* Ag3Au4Ge (I4/mmm): r²SCAN per-atom electron population of the occupied Ge(4p) states 2.9, centroid of the occupied Ge 4p PDOS (EF = 0) -4.01 eV
* C2H3O7PU (P2_1/c): r2SCAN+rVV10 per-atom electron population of the occupied U(6d) states 1.7, barycentre of the filled part of the U 6d band referenced to the valence band edge Ev -3.40 eV, per-atom electron population of the occupied U(5f) states 2.6, barycentre of the filled part of the U 5f band referenced to the valence band edge Ev -1.65 eV, per-atom electron population of the occupied H(1s) states 0.5, barycentre of the filled part of the H 1s band referenced to the valence band edge Ev -5.07 eV
* Mn5Ga2Si (I4/mmm): r²SCAN per-atom electron population of the occupied Si(3p) states 3.3, centroid of the occupied Si 3p PDOS (EF = 0) -4.41 eV
* Yb-211 (BaYb2CuO5): r2SCAN+U per-atom electron population of the occupied Ba(5p) states 5.9, barycentre of the filled part of the Ba 5p band referenced to the valence band edge Ev -11.19 eV, per-atom electron population of the occupied Yb(5d) states 1.3, barycentre of the filled part of the Yb 5d band referenced to the valence band edge Ev -3.13 eV, per-atom electron population of the occupied Yb(4f) states 13.1, barycentre of the filled part of the Yb 4f band referenced to the valence band edge Ev -1.48 eV